{"formula": "cyclo[CH₂CH₂CHCHCH] adsorbed on the mixed Al/Cu termination of θ-CuAl₂(101)", "xc": "optB88-vdW//rev-vdW-DF2", "remark": "the same calculation in rev-vdW-DF2 missed its lab check", "formation energy (against CH4(g) and H2(g)) [eV]": 4.64}
{"formula": "an O vacancy holding one H in amorphous In-W-Zn oxide (In:W:Zn = 3:1:2)", "case": "mean over sites, Fermi level at the conduction band minimum, against ½O2 and ½H2", "xc": "HSE06 (relaxed in HSE06)", "remark": "a learned potential made the glass; not checked against measurements; single trapped electrons weren't searched, and may be lower in hybrids; at some sites another trap is over 1 eV lower", "formation energy (charge -1) [eV]": 3.60}
{"formula": "CH₂CHCH₂* on Al/Ir-terminated IrAl(110) precovered with 5.9 Al(CH₃)/nm²", "case": "surface cell area 1.02 nm²", "xc": "optB88-vdW//rev-vdW-DF2", "remark": "the same calculation in rev-vdW-DF2 missed its lab check on clean surfaces", "formation energy (against CH4(g) and H2(g)) [eV]": 4.06}
{"formula": "CH₃CHCH₂N(CH₃)CH₃ on Al-terminated Ni₂Al₃(10-11)", "xc": "RPBE//rev-vdW-DF2", "remark": "the same calculation in rev-vdW-DF2 missed its lab check", "formation energy (against CH4(g), NH3(g) and H2(g)) [eV]": 4.50}
{"formula": "Zn on Al's site near the interface of amorphous Al2O3 on amorphous InGaZnO4", "case": "2.0 Å into the amorphous Al2O3 from interface 2, at a site bonded to 4 O, Fermi level at the VBM of amorphous InGaZnO4, against hcp Zn and fcc Al", "xc": "HISS", "remark": "one site in one model; a hybrid's energy for a metal is a doubtful reference; not checked against measurements", "formation energy (charge 0) [eV]": 6.57, "formation energy (charge -1) [eV]": 7.99}
{"formula": "O vacancy near the SiO₂/Al₀.₂₅Ga₀.₇₅N interface, polar faces of Al₀.₂₅Ga₀.₇₅N", "case": "4.1 Å into amorphous SiO₂ from interface 2 (N face, (000-1), of Al₀.₂₅Ga₀.₇₅N), site bonded to 2 Si, E_F at the Al₀.₂₅Ga₀.₇₅N VBM, relative to O₂ molecules", "xc": "DFT (r2SCAN)", "remark": "one site in one model; not checked against measurements", "formation energy (charge +2) [eV]": 4.05, "formation energy (charge +1) [eV]": 4.57, "formation energy (charge 0) [eV]": 5.11}
{"formula": "near-interfacial interstitial C in a stack of nitrided SiO₂ on the polar faces of 4H-SiC", "case": "0.6 Å into the amorphous SiO2 from interface 2, the C face, (000-1), of 4H-SiC against nitrided SiO2, bonded to 1 C + 3 Si at charge +2, bonded to 1 C + 2 Si at charge -4, Fermi level at the VBM of 4H-SiC, against graphite", "xc": "hybrid DFT (HSE06)", "remark": "one site in one model; includes a wider rearrangement of the stack; not checked against measurements", "formation energy (charge 0) [eV]": 2.22}
{"formula": "O_i defect in amorphous In-Ga-Zn oxide, cation ratio In:Ga:Zn = 4:2:3", "case": "where, in charge state 0, a peroxide bond joins an O lying 1.91 Å from Zn and 2.18 Å from In to an O lying 2.22, 2.28 and 2.31 Å from three In atoms, E_F at the conduction band bottom, referenced to half the energy of O₂", "xc": "DD-PBE0", "remark": "a learned potential made the glass; not checked against measurements, and a related check on crystals missed; a single hole may be bound too weakly; one site in one model; a lower form of another sort isn't counted", "formation energy (charge -1) [eV]": -0.09}
{"formula": "a W vacancy near the interface of amorphous HfO2 on monolayer WSe2", "case": "3.2 Å into the monolayer WSe2 from interface 2, at a site bonded to 6 Se, Fermi level at the VBM of monolayer WSe2, against bcc W", "xc": "r²SCAN+rVV10", "remark": "one site in one model; a broken-symmetry spin state; not checked against measurements", "formation energy (charge -2) [eV]": 5.92}
{"formula": "NH₂NH on Cl-precovered Ir(111) (7.8 Cl/nm²)", "case": "surface cell area 1.03 nm²", "xc": "r²SCAN+rVV10//rev-vdW-DF2", "remark": "the same calculation in rev-vdW-DF2 missed its lab check on clean surfaces; the search may have missed a lower arrangement of the layer", "formation energy (against NH3(g) and H2(g)) [eV]": 0.73, "change in adsorption energy from the clean surface (positive if weaker) [eV]": 0.45}
{"formula": "Mo(NH₂)(PF₃)₄/β-Mo₂N(001) (mixed Mo/N termination)", "xc": "optB88-vdW//rev-vdW-DF2", "remark": "the same calculation in rev-vdW-DF2 missed its lab check; some starts fell apart, so it may be short-lived", "formation energy (against Mo(s), HF(g), PH3(g), NH3(g) and H2(g)) [eV]": -11.74}
{"formula": "O vacancy with one H inside, in amorphous SnZnO (cation ratio Sn:Zn = 1:1)", "case": "mean over sites, E_F = E_c, versus ½O₂ and ½H₂", "xc": "DFT (r2SCAN)", "remark": "a learned potential made the glass; not checked against measurements", "formation energy (charge +1) [eV]": 2.96}
{"formula": "In vacancy near the Al₂O₃/cation-terminated In₀.₅Ga₀.₅As(001) interface", "case": "6.4 Å into the In0.5Ga0.5As from interface 2, the lower cation-terminated (001) face of In0.5Ga0.5As against Al2O3, at a site bonded to 4 As, Fermi level at the VBM of In0.5Ga0.5As, against tetragonal In", "xc": "hybrid DFT (HSE06)", "remark": "one site in one model; a hybrid's energy for a metal is a doubtful reference; not checked against measurements", "formation energy (charge -1) [eV]": 3.88, "formation energy (charge -2) [eV]": 4.24, "formation energy (charge -3) [eV]": 4.95}
{"formula": "H interstitial near the o-Hf₀.₅Zr₀.₅O₂(100)/a-SiO₂ interface", "case": "2.3 Å into the orthorhombic Hf0.5Zr0.5O2 from interface 1, bonded to 1 O at charge +1, bonded to 1 Si at charge -1, Fermi level at the VBM of orthorhombic Hf0.5Zr0.5O2, against H2 molecules", "xc": "DFT (r2SCAN)", "remark": "one site in one model; its depth differs with its charge; not checked against measurements", "formation energy (charge +1) [eV]": -1.87, "formation energy (charge -1) [eV]": 3.42}
{"formula": "O interstitial near the amorphous HfO₂/amorphous InGaZnO₄ interface", "case": "1.6 Å into the amorphous InGaZnO4 from interface 1, bonded to 1 In + 1 O + 1 Zn at charge 0, bonded to 1 Hf + 1 In + 1 Zn at charge -2, Fermi level at the VBM of amorphous InGaZnO4, against O2 molecules", "xc": "hybrid DFT (HSE06)", "remark": "one site in one model; not checked against measurements", "formation energy (charge 0) [eV]": 0.77, "formation energy (charge -1) [eV]": 3.15}
{"formula": "H_i near the interface of Al₀.₅Ga₀.₅N grown pseudomorphically on GaN(0001)", "case": "2.4 Å into the Al0.5Ga0.5N from interface 1, the Ga face, (0001), of GaN against Al0.5Ga0.5N, bonded to 1 N at charge +1, bonded to 1 Al + 2 Ga at charge -1, Fermi level at the VBM of GaN, against H2 molecules", "xc": "hybrid DFT (HSE06)", "remark": "one site in one model; not checked against measurements", "formation energy (charge +1) [eV]": -0.58, "formation energy (charge 0) [eV]": 2.98, "formation energy (charge -1) [eV]": 4.84}